{"formula": "TaTi3Si4", "sg": "Pmmm", "case": "+2.4% biaxial strain in the (100) plane", "xc": "DFT-PBEsol", "calculated band gap Eg [eV]": 0.0}
{"formula": "AgAsClIn", "sg": "P3m1, no. 156", "case": "+2% biaxial (0001) strain at constant perpendicular cell length", "xc": "BLYP", "strain energy Es [meV per atom]": 4.792, "average in-plane stress (tensile positive) [GPa]": 1.298}
{"formula": "Si3Sn", "sg": "C2, no. 5", "xc": "DFT-PBEsol", "remark": "doubtful: it includes the strain energy of another functional's geometry", "ΔEf [eV/atom]": 0.2}
{"formula": "Mn4NiTb", "sg": "P-62m, no. 189", "xc": "DFT-PBE", "volume [A^3/atom]": 16}